Computed values

Q: What does DFT-r2SCAN give for B2 IrAl (Pm-3m, #221)?
A: The average volume per atom is 13.4 Å3/atom.